| crystal | space group | method | result |
|---|---|---|---|
| ZrSc3Ag3Se8 | R-3m, rhombohedral | r²SCAN | shortest Sc–Se distance 2.72 Å; shortest Zr–Se distance 2.72 Å; shortest Ag–Se distance 2.87 Å |
| Pu2CrNa3Se6 | C2/m, monoclinic | r²SCAN shifted to the HSE06 gap | refractive index n_b at 589 nm 2.17; RI at 589 nm (close to the ab-plane normal) 2.46; RI at 589 nm (vibration direction 9° from a) 3.18 |